Calculated properties

According to AM05, Sn₃Ge₈Si (P3m1, No. 156) has a cell volume per atom of 25.7 Å³/atom.

According to HSE06, iron platinum (FePt) (P4/nmm, No. 129) (remark: doubtful: it relaxed to a cell whose proportions differ from the given one's by over 8%) has an electronic DOS in a window of about ±0.2 eV centered on the Fermi energy of 0.299 states/eV per atom, a spin polarization near EF of -21.86 % and a maximum site-projected spin moment of 3.413 Bohr magnetons. Experiment gives FePt (CuAuI type, P4/mmm) an ordered moment of 2.8 μB (for Fe, 300 K, ordered, moment parallel to c, neutron diffraction).

At the LAK level, Ga₂AlAsSb₂ (P3m1, No. 156) (+2.25% [0001] uniaxial strain, lateral dimensions fixed) shows an electronic DOS in a window of about ±0.2 eV centered on the Fermi energy of 0.021 states/eV per atom.

At the PET-OMat-S (machine-learned potential) level, CdZr₂N (R3m, No. 160) shows a polycrystalline shear modulus in the Voigt-Reuss-Hill approximation of 52.59 GPa, a VRH Young's modulus of 135.6 GPa, an elastic stiffness constant C11 of 197.1 GPa, an elastic stiffness constant C12 of 68.51 GPa, an elastic stiffness constant C13 of 61.65 GPa and an elastic stiffness constant C33 of 188.1 GPa.

According to HSE06, CoNiZnSi (F-43m) has a calculated VBM–CBM gap of 0.00 eV.

According to PET-MAD-S 1.6 (machine-learned potential), Ti₂Nb (I4/mmm, No. 139) has a cell volume per atom of 17.5 Å³/atom.

According to PBEsol, CdMg₄S₂Te₃ (Cm, No. 8) has a B0 of 44 GPa.

At the r²SCAN level, LaPtSn (P-6m2, No. 187) shows a unit-cell parameter a of 4.702 Å, a cell parameter along the c axis of 3.921 Å, a ρ_calc of 10.01 g/cm³, a mean nearest-neighbor separation of 2.926 Å and an average distance between La and its 12 nearest neighbours of 3.349 Å.

At the HSE06 level, Mn2AlGe (I4mm) shows a calculated VBM–CBM gap of 0.00 eV.

According to PET-OMat-S (machine-learned potential), Ba4NiZn (P4/mmm) has a lowest q = 0 optical phonon frequency ν_opt (minus sign if imaginary) of 18.05 cm-1.

At the PBE0 level, In₃P₂N (I-4m2, No. 119) shows a calculated minimum vertical band gap of 0.934 eV.

At the rVV10 level, ZrTa3Si3GeTe4 (Cm) shows an electronic DOS in a window of about ±0.4 eV centered on the Fermi energy of 0.409 states/eV per atom, a polycrystalline shear modulus in the Voigt-Reuss-Hill approximation of 30.60 GPa, a VRH Young's modulus of 77.29 GPa, a Γ-point frequency of the computational cell's topmost phonon branch of 375.5 cm-1, a ΔE_mix vs. I4mm ZrTa₃Si₄Te₄ and I4mm ZrTa₃Ge₄Te₄ of 3.774 meV atom⁻¹ and a Poisson's ratio (Voigt–Reuss–Hill average) of 0.263.

At the PBEsol level, Ni₅Sn (Cmmm, No. 65) shows a magnetic moment per atom of 0.12 μB/atom.

According to HSE12, LaPtSbO₆ (P312, No. 149) (+1.6% equibiaxial strain in (0001)) has a calculated VBM–CBM gap of 4.55 eV.

At the r²SCAN level, Ti₄Cr (I4/m, No. 87) (+3% equibiaxial strain in (001)) (remark: without LO-TO splitting) shows a maximum zone-center phonon frequency (no LO-TO splitting) of 249 cm-1.

According to HSE06, hexagonal iron monogermanide (P6/mmm, No. 191) (-3.6% [1-100] uniaxial strain, lateral dimensions fixed) has a lowest q = 0 optical phonon frequency ν_opt (minus sign if imaginary) of 96.17 cm-1.

According to PBEsol, AlB2P2Sb (P3m1) (remark: doubtful: the gap is so narrow that the bands may be inverted) has a me* of 0.36 m_0.

According to r²SCAN+D3(BJ), Al₂S₂IBr (Cm, No. 8) (strained +1.2% in shear between [010] and [100]) has a strain energy per atom of 0.114 meV atom⁻¹ and a tangential stress of 0.109 GPa.

At the r²SCAN+SOC level, Ti₄Pt (R-3m, No. 166) (in the unit cell of V₄Pt) shows an electronic DOS in a window of about ±0.2 eV centered on the Fermi energy of 1.109 states/eV per atom.

According to PBEsol, Sc₄RuIr₃ (I4/mmm, No. 139) has an electronic DOS in a window of about ±0.2 eV centered on the Fermi energy of 0.300 states/eV per atom, a polycrystalline shear modulus in the Voigt-Reuss-Hill approximation of 84.57 GPa, a VRH Young's modulus of 219.1 GPa, an elastic stiffness constant C11 of 290.7 GPa, an elastic stiffness constant C12 of 123.9 GPa and an elastic stiffness constant C13 of 120.6 GPa.

According to PET-MAD-S 1.6 (machine-learned potential), Fr₆S₂IBr (P-6m2, No. 187) (remark: without LO-TO splitting) has a maximum zone-center phonon frequency (no LO-TO splitting) of 249 cm-1.

According to PET-OMat-S (machine-learned potential), Al3NAs2 (P3m1) has a cell volume per atom of 18.8 Å³/atom.

According to r²SCAN, MgHfGa₂ (P4/mmm, No. 123) has a cell volume per atom of 17.5 Å³/atom.

According to PET-OMat-S (machine-learned potential), orthorhombic VIr (uniaxial [010] strain of +2.4%) (remark: without LO-TO splitting) has a maximum zone-center phonon frequency (no LO-TO splitting) of 297 cm-1.

At the SevenNet-0 (machine-learned potential) level, NiCo₄ (I4/m, No. 87) shows a cell volume per atom of 11.0 Å³/atom.

According to r²SCAN, Ta₃W₄Mo (Pmm2, No. 25) has a unit-cell parameter a of 5.132 Å, a unit-cell parameter b of 5.158 Å, a cell parameter along the c axis of 5.096 Å, a ρ_calc of 16.92 g/cm³ and a mean nearest-neighbor separation of 2.625 Å.

At the r²SCAN level, CdAlSbSe (R3m) (-2% biaxial strain in the (0001) plane) shows a lowest q = 0 optical phonon frequency ν_opt (minus sign if imaginary) of 43.53 cm-1.

At the LDA level, ZrTiSnS₆ (P3m1, No. 156) shows a ΔHf of -1.24 eV/atom.

At the CHGNet 0.3.0 (machine-learned potential) level, CaAlGa3O7 (P1) (+1% uniaxial strain along [010]) shows a cell volume per atom of 13.7 Å³/atom.

At the r²SCAN level, copper(I) chromite (CuCrO₂) (Cmcm, No. 63) (+3% [100] uniaxial strain, lateral dimensions fixed) shows a magnetic moment per atom of 0.00 μB/atom.

At the HSE06 level, Sc₂Se₂Te (Immm, No. 71) shows a cell volume per atom of 27.0 Å³/atom.

According to r²SCAN, InSiTe₂S (C2, No. 5) has a calculated VBM–CBM gap of 0.85 eV.